PBEsol ΔSCF on r2SCAN+rVV10 geometries run on clean α-Al₂O₃(0001), Al atom (in CH3Al; bonded to C, and to 3 O of the surface) of reacted AlHMe2 (split into CH3Al (on O), H (on Al) and CH3 (on Al)), at a coverage of 0.73/nm² (remark: its lab check passed, but had no case like this; other products may be lower) finished: core-level Al 2p3/2 binding-energy shift (relative to the substrate's own line) = 0.28 eV